First-principles data

compound, symmetry, case, functional, remark, result
cleavage of the Sn-O bond of a Sn(CH3)(OH)2-OSn(OH)2CH3 model cluster (tin-oxo resist) by the anion H2PO4⁻ in water, -, "pathway with the entering group first bound to the metal, at 1 M etchant with 3 more explicit waters", PBE0-D3(BJ)/SMD//B3LYP-D4, "this method missed its lab check; rough, as its top isn't a saddle; the metal has fewer neighbors than in many solids, so may react far more easily than its film; the metal may hold too few waters; ωB97M-V's barriers on metals are below measured ones; forms with a further bridge, which can be much lower, were left out", largest free energy barrier at 25 °C measured from the reactants or any preceding minimum 26.1 kJ mol⁻¹; log10 of the reaction rate per bond in 1/s from the Eyring equation at 25 °C with 1 M etchant 8.2
amorphous In-Ga-Zn oxide (In:Ga:Zn = 1:3:6), -, "Zn atom (with a share of the trapped electrons; neighbours O at 1.91, 2.00 and 2.12 Å; nearest metal Zn at 2.48 Å; 3.45 Å from the defect) at interstitial H (charge -1; as a hydroxyl; nearest metals Zn at 2.4 Å, Ga at 2.4 Å, Zn at 2.5 Å, Zn at 2.6 Å and Ga at 2.6 Å)", r2SCAN ΔSCF, "not checked against measurements; a learned potential made the glass; metals trap two of the electrons, and in HSE06 such forms are almost never as stable as charge +1; includes a lasting rearrangement of the glass; without the cell's charged background, about 0.2 eV higher per unit of positive charge", ΔBE(Zn 2p) relative to the Zn mean in the defect-free film 0.19 eV
4H-CSi, -, "magnesium incorporated on the silicon sublattice complexed with a fluorine interstitial defect, most stable geometry for each charge state", DD-r2SCAN, not checked against measurements, (1-/0) defect level above the top of the valence band 1.34 eV; linear pressure coefficient of ε(0/-1) − E_VBM 5 meV/GPa; d[EC − ε(0/-1)]/dP -2 meV/GPa
clean (100) facet of the cubic polymorph of TaN (distorted structure), -, "C atom (bonded to H, 2 C and Ru; one of 6 alike) of intact adsorbed Ru(EtCp)2, adsorbate coverage of 0.65 per nm²", r2SCAN ΔSCF on r2SCAN+rVV10 geometries, "its lab check passed, but had no case like this; the thin slab distorts; the surface is metastable, as it has a lower form; a lower magnetic state wasn't used; partly dissociated, with a bond stretched by over 18%; the slab is probably too thin, so it may be 0.4 eV off; a bond of the surface opens; a charge-transfer final state, so the main line may lie higher", "EB(C 1s) (EF = 0, calibrated to one experimental line) 284.65 eV"
non-crystalline SiO2 carrying 4.1 fluorine atoms per nm² of surface, -, "N atom (bonded to 2 C and Hf, and to Si of the surface) of intact adsorbed Hf(NEtMe)4, adsorbate coverage of 0.69 per nm²", PBEsol ΔSCF on r2SCAN+rVV10 geometries, "its lab check passed, but had no case like this; one small patch, and a learned potential made the glass; the surface is metastable, as it has a lower form", "N 1s binding energy (referenced to the vacuum level of the adsorbate-free surface, calibrated to one measured line) 404.88 eV"
clean β-Ga2O3(010) surface, -, "etch step (*F)(*O)2(*OH)GaF2 → the surface without it + GaF3(g) (GaF3 leaving; once the site has reacted with 3 HF), simulation cell of 1.37 nm²", r2SCAN+rVV10, "not checked against measurements; it's only for a move to another site; the surface is metastable, as it has a lower form", "ΔE (adsorbed products, before desorption) 0.83 eV"
β-ZrF4(100) carrying one extra ZrF4 formula unit, -, "reaction Zr* + 4 F* + 3 SiBr4(g) → ZrFBr3(g) + 3 SiFBr3(g) at the added Zr atom (originally bonded to 6 F), surface area of 1.54 nm² per cell", ωB97M-V//r2SCAN+rVV10, r2SCAN+rVV10 missed its lab check on which materials etch, "overall reaction energy, normalized per atom removed 1.08 eV"
bixbyite Dy2O3, -, "iron incorporated on the dysprosium sublattice, 8a site, CN = 6 (O), d_avg = 2.28 Å", HSE06, this method missed its lab check, lowest stable charge state q -1 e
wet-etch step in which aqueous F⁻ together with NH4⁺ breaks the Ge-Si bond of Ge(SiH3)2(OH)-SiH3 (cluster model for SiGe), -, "adduct-free direct pathway, 1 M etchant as a preformed complex, 3 added explicit waters", ωB97M-V/SMD//B3LYP-D4, "this method missed its lab check; rough, as its top isn't a saddle; ωB97M-V's barriers for Ge and SiGe are far above those from measured etch rates", largest free energy barrier at 25 °C measured from the reactants or any preceding minimum 144.9 kJ mol⁻¹; log10 of the per-bond transition state theory rate in s⁻¹ at 25 °C with 1 M preformed etchant complex -12.6
amorphous HfO2 with 6.7 OH per nm², -, "C atom (in C4H10AlO; bonded to H, O and 2 C) of the adsorbed product of the step O-H* + AlMe2(OiPr) → O-AlMe(OiPr)* + CH4, coverage 0.84 per nm²", HSE06 ΔSCF on r2SCAN+rVV10 geometries, "its lab check passed, but had no case like this; one small patch, and a learned potential made the glass; the product may have lower forms", "C 1s binding energy (referenced to the vacuum level of the adsorbate-free surface, calibrated to one measured line) 291.17 eV"
sapphire (Al2O3), -, "gallium incorporated on the aluminum sublattice complexed with magnesium incorporated on the aluminum sublattice, charge 0, spin 1/2, about C1 symmetry, nucleus: Ga with 5 O at 1.84 to 2.08 Å, part of the defect, 2.33 Å from the atom with the most spin", PBEsol on HSE06 geometries, -, e²qQ/h for ⁶⁹Ga 23.2 MHz; Voronoi spin population of the atom 0.002 electrons
gas-phase silylation MoH2(EtCp)2 + SiH4 → MoH2(EtCp)(SiH3) + EtCpH, -, EtCpH: 1-ethylcyclopentadiene, ωB97M-V//ωB97X-D3(BJ), "not checked against measurements; the saddle lies below the separated products; part of the path wasn't followed, so the barrier may be higher", "ΔH‡ (298 K, triplet path, vs. separated reactants) 235.8 kJ mol⁻¹"
clean Pt(111), -, "ordered monolayer of the alcohol C18H38O (R-OH → RO* + ½ H2, R = octadecyl), coverage 3.75 molecules nm⁻², 1 per surface cell", BEEF-vdW on rev-vdW-DF2 geometries, this kind of calculation missed its lab check; such changes were mostly too negative, ΔWF upon coating -0.92 eV
orthorhombic NiSi, No. 62, chromium incorporated on the nickel sublattice, RPBE on r2SCAN geometries, -, local magnetic moment on Cr 1.13 Bohr magnetons
diamond cubic Si, No. 227, "sulfur on a lattice site complexed with a hydrogen interstitial defect, charge 0, spin 1/2, about C3v symmetry, nucleus: Si with 1 S at 2.33 Å and 3 Si at 2.34 to 2.35 Å, with the most spin, mean of 3 alike", PBEsol on HSE06 geometries, the cell is far too small for this state; the isotropic part lacks core polarization, ²⁹Si Fermi contact term -23.2 MHz; axial spin-dipolar term b of the ²⁹Si A-tensor (A∥ = a_iso + 2b) -6.49 MHz
tetragonal Li2Sn5, No. 127, DFT-r2SCAN optimised crystal structure, PBEsol + Boltzmann transport with a constant mean free path, the same calculation in r2SCAN missed its lab check, nH(295 K) from the magnitude of the mean Hall coefficient 34.0 ×10²² cm⁻³; Hall mobility at 295 K normalized to a 1 nm mean free path 0.189 cm²/(V s)
hexagonal La2O3, No. 164, "germanium incorporated on the lanthanum sublattice, net magnetization 1 μB (q = 0), 0 μB (q = -1), metastable geometry for q = 0", DD-r2SCAN, one charge is never the lowest (negative U); such values missed their lab check, photoluminescence linewidth at 0 K for recombination of a conduction-band electron with the defect in charge state 0 0.55 eV
cubic Ag, No. 225, "isolated 1.19 nm thick (111) slab, 5 layers of atoms, upper face decorated with ordered hydrogen adatoms (6.9 nm⁻²), J ∥ [10-1], T = 300 K", PBEsol on rescaled r2SCAN geometries, not checked against measurements, width-normalised Sharvin conductance GSh/W 8.36 G₀/nm; conductance per unit cross-section in the ballistic limit 0.554 ×10¹⁵ S/m²; conductance per unit cross section relative to bulk in the ballistic limit 0.599; electrical conductivity normalized to the bulk value for the same constant relaxation time 0.427; ballistic conductance relative to the clean film along the same crystal direction 0.594
regular Si-Ge bond near the interface of SiO2 on Ge(001), -, "0.2 Å into the amorphous SiO2 from interface 2, total charge 0, reaction: Si-Ge + HF → Si-F + H-Ge", r2SCAN, one path at one site in one model; an end point may not be fully relaxed; the path dips below its start; only H's modes are counted; not checked against measurements, "zero-point energy contribution to the forward reaction barrier for hydrogen (¹H) -0.141 eV; zero-point vibrational energy (ZPVE) correction to the forward barrier height, deuterium case -0.099 eV; zero-point vibrational energy correction to the reverse activation barrier, ordinary hydrogen (¹H) -0.072 eV; ZPE correction to the reverse activation energy (D) -0.051 eV; ZPE correction to ΔE_rxn with ordinary hydrogen (protium) -0.068 eV; zero-point energy contribution to ΔE of reaction, with deuterium -0.048 eV"
O vacancy with added F near the interface of SiO2 on Si0.75Ge0.25(110) strained to Si, -, "z = 0.3 Å into amorphous SiO2, with z = 0 at interface 1", HSE06, one site in one model; not checked against measurements, "ΔE(passivation) with F2 molecules as the source or sink of atoms, for εF at midgap in Si0.75Ge0.25 (negative values exothermic) -3.23 eV; energy of passivation by HF with release of 1/2 H2 (exothermic if negative), Fermi level at mid-gap of Si0.75Ge0.25 -0.33 eV"
a shorted capacitor of wurtzite Al0.67Sc0.33N (0001) between Pt(111) electrodes, -, "8 cation planes thick, ordered alloy with zigzag chains of the rarer cation, fcc Pt strained to fit the film, abrupt single-domain model, with Mo in place of the metal of the electrode's first plane at its top interface, polarized toward the top interface", HSE06 band edges on the r2SCAN+rVV10 line-up, this method missed its lab check; an electrode reconstructed, n-type SBH (polarization away from the interface) 2.14 eV; conduction-band offset from the electrode Fermi level (P toward the interface) 1.83 eV; hole injection barrier at the electrode from which the polarization points away 2.00 eV; hole barrier Φh at the interface with positive bound polarization charge 2.31 eV
"SiO2 (nitrided) on SiC (4H polytype, polar planes)", -, C atom (bonded to 1 H at 1.09 Å and 3 Si at 1.99 to 2.02 Å; 2.9 Å from the defect's centre; 0.9 Å into the amorphous SiO2 from the interface at the Si face (0001) of 4H-SiC) at interstitial H (charge -1; 0.7 Å into the amorphous SiO2 from the interface at the Si face (0001) of 4H-SiC) in a stack, HSE06 ΔSCF, atoms' shifts narrowly missed their lab check; one small model of the interface; includes this model's interface dipole, C 1s binding energy minus its average over interior sites of the 4H-SiC without the defect -0.73 eV
bare Cu2O(111), -, "Si atom (in C3H9Si; bonded to 3 C, and to O of the surface) of reacted SiMe3Cl (split into C3H9Si (on Cu and O) and Cl (on Cu)), coverage 0.81 per nm²", r2SCAN ΔSCF on r2SCAN+rVV10 geometries, "its lab check passed, but had no case like this; another termination may be more stable; the surface is metastable, as it has a lower form; includes a rearrangement of the slab; other products may be lower", "Si 2p3/2 binding energy (referenced to the vacuum level of the adsorbate-free surface, calibrated to one measured line) 106.29 eV"
hexagonal Si3Ti5, No. 193, "helium hopping between interstitial positions, at the highest-energy transition state for diffusion along [001], He coordinated by 6 Ti", r2SCAN, -, He Bader charge -0.14 e; helium atomic volume V from Bader partitioning 5.7 Å^3
rutile O2Ti, -, "palladium incorporated on the titanium sublattice, spin magnetic moments of 2 and 1 μB in charge states +2 and +1, respectively", HSE06, the same atoms are lower as another defect; depends on the cell's size; such values missed their lab check, "effective phonon energy ħΩ in charge state +2, along the +2/+1 configuration coordinate 22 meV; Franck–Condon relaxation energy in charge state +1 after a vertical transition from charge state +2 1.03 eV; Huang–Rhys S of the final charge state +1 after a vertical transition at the geometry of charge state +2 37; effective phonon energy ħΩ in charge state +1, along the +2/+1 configuration coordinate 23 meV; photoluminescence linewidth at 0 K for recombination of a conduction-band electron with the defect in charge state +2 0.45 eV"
Ar at the Σ19 (116)[1-10] symmetric tilt grain boundary in bcc Mo, -, "substituting for Mo 2.4 Å from the boundary plane, one solute atom per 0.61 nm²", r2SCAN, this method missed its lab check, "solute binding energy relative to a substitutional site in bulk Mo, negative if bound -2.35 eV"
vapor-phase conversion of NiCl2 into Ni(NH2)2Cl2 via N2H4 oxidative addition, -, -, r2SCAN-D4//ωB97X-D3(BJ) (ωB97X-V for some structures), "the same calculation in ωB97M-V missed its lab check on activation energies; spin-contaminated; part of the path wasn't followed, so the barrier may be higher", relative enthalpy ΔH of the singlet TS at 298 K (separated reactants as zero) 55.4 kJ mol⁻¹
vitreous GeSe2, -, "one N2 molecule, lowest-energy solute site in one amorphous cell, centred 3.3 Å from the nearest atom of the solute-free host, minimum solute–host separation r(N–Se) = 3.42 Å", PBE0-D3(BJ) on r2SCAN+rVV10 geometries, not checked against measurements; a learned potential made the glass, "solution energy (relative to the free gas, negative if bound) -0.23 eV"
the reaction Ir(CH2CHCH2)(CO)3* → Ir(CH2CHCH)(CO)3* + H* on Ir(111) precovered with 3.1 CH2CHCH2 per nm², -, 1.61 nm² cell, RPBE//rev-vdW-DF2, "a bond is so stretched that an adsorbate may be little more than its pieces; a ligand is bound by another atom than usual; the barrier may be far too high, as the path may not begin at the reactant's lowest pose; the reactant is unbound in this method, so this means little", activation energy from the adsorbed reactant 0.97 eV
wurtzite ZnO, P63mc, "S on O's site next to a vacancy of O, net spin 0 μB at charge +2 and 1 μB at charge +1, in a metastable form at charge +1", HISS, one charge is never the lowest (negative U); such values missed their lab check, "Franck–Condon relaxation energy in charge state +2 after a vertical transition from charge state +1 1.36 eV; Huang–Rhys S of the final charge state +2 after a vertical transition at the geometry of charge state +1 81; effective phonon energy ħΩ in charge state +2, along the +2/+1 configuration coordinate 15 meV; effective phonon energy ħΩ in charge state +1, along the +2/+1 configuration coordinate 16 meV; full width at half maximum of the emission band at 0 K for hole capture at charge +1 0.43 eV"
Ir dopant at the coincident-lattice interphase boundary between Cu(111) and body-centred cubic Ta(110), -, "0.78 nm² of interface per solute atom, supercell with 14:10 surface cells, rotation angle 10.2°, in-plane strains in Ta of 3.1% and -2.7%", r2SCAN, "this method missed its lab check; an idealized interface, with no sites tried inside the Ta; the conductor would break within itself first", "solute-induced change in the work of separation per solute atom in the Rice-Wang model, solute on the Cu side after fracture (negative = embrittling) 1.33 eV; change in the Griffith work of interfacial separation due to the solute (solute on the Cu fracture surface) 0.27 J m⁻²"
cubic Al2Au, No. 225, "isolated 0.64 nm thick (110) slab, 3-layer slab at 300 K, current in the [001] direction", r2SCAN, not checked against measurements, conductance per unit width in the ballistic limit (Fermi energy shifted by -0.2 eV) 6.50 G₀/nm; conductance per unit width in the ballistic limit (Fermi energy shifted by -0.1 eV) 6.38 G₀/nm; conductance per unit width in the ballistic limit (Fermi energy shifted by +0.1 eV) 6.43 G₀/nm; conductance per unit width in the ballistic limit (Fermi energy shifted by +0.2 eV) 6.21 G₀/nm